optB88-vdW//rev-vdW-DF2 run on cyclo[CCH(O)CH₂CH₂CHCHCH₂CH₂]* → cyclo[CCH(O)CH₂CH₂CCHCH₂CH₂]* + H* on Rh(100) (remark: not checked against measurements) finished: reaction energy (each species adsorbed separately) = -0.24 eV
r2SCAN+rVV10 run on α-cristobalite SiO₂(101) with a single-silanol surface concentration of 4.9 × 10¹⁴ cm⁻², reaction O-Zr(NEtMe)3* + H2O + H2O → O-Zr(NEtMe)2(OH)* + HNEtMe + H2O (co-reactant's ligand exchange; following O-H* + Zr(NEtMe)4 → O-Zr(NEtMe)3* + HNEtMe; the grafted Zr is bonded to one O and one OH of the surface), calculated in a cell of 1.63 square nanometers (remark: not checked against measurements; other bonds change too) finished: reaction energy (from the separated reactants to the separated products) = -1.59 eV, reaction energy (from the separated reactants to the adsorbed products, before desorption) = -2.12 eV, desorption energy of both gaseous products = 0.53 eV
r2SCAN+rVV10//rev-vdW-DF2 run on the reaction HCl* + O* → OH* + Cl* on Al/Cu-terminated η2-CuAl(001) (axes b < c < a) (remark: not checked against measurements) finished: reaction energy (each species adsorbed separately) = -1.77 eV
optB88-vdW//rev-vdW-DF2 run on decomposition P(CH₃)₂* → PCH₃* + CH₃* on θ-CuAl₂(101) with Al/Cu termination (remark: not checked against measurements) finished: reaction energy (each species adsorbed separately) = 0.05 eV
rev-vdW-DF2 run on dissociation of adsorbed CH₃CHCH into CH₃CCH* and H* on Al-terminated Ni₂Al₃(10-11) (remark: not checked against measurements) finished: reaction energy (each species adsorbed separately) = -0.33 eV
RPBE//r2SCAN+rVV10 run on Si(110), with one H on each top Si atom, etch step (*Si)SiF3 → *SiF + SiF2(g) (SiF2 leaving; once the site has reacted with 2 HF), 1.25 nm² cell (remark: not checked against measurements; may include the relief of strain in an etched pit) finished: reaction energy (to the adsorbed products, before desorption) = -0.18 eV
RPBE//rev-vdW-DF2 run on reaction Ir(cod)(Cp)* + O* → Ir(cod)* + cyclo[CH(O)CHCHCHCH]* on Ir(211), cod: 1,5-cyclooctadiene (remark: this method puts whole depositions too far uphill; an adsorbate's ring lies on the surface, and has nearly left its metal) finished: reaction energy (each species adsorbed separately) = -1.07 eV
r2SCAN+rVV10//rev-vdW-DF2 run on dissociation of adsorbed CH₃CH(CH₂)NC(CH₃)NC(CH₃)CH₃ into CH₃C(CH₃)NC(CH₃)NCH(CH₂)CH₂* and H* on Al-terminated NiAl(100) (remark: not checked against measurements) finished: reaction energy (each species adsorbed separately) = -0.61 eV